MoO2Br2* + H* → MoO2Br* + HBr* on Mo(110) predosed to 5.3 H per nm², surface cell area 1.12 nm²
functional: optB88-vdW//rev-vdW-DF2
remark: the same calculation in rev-vdW-DF2 missed its lab check on clean surfaces' barriers; it may split as it lands; no saddle, and the path may rise further
proposed-path barrier height with the reactants adsorbed far apart as the zero of energy: 2.50 eV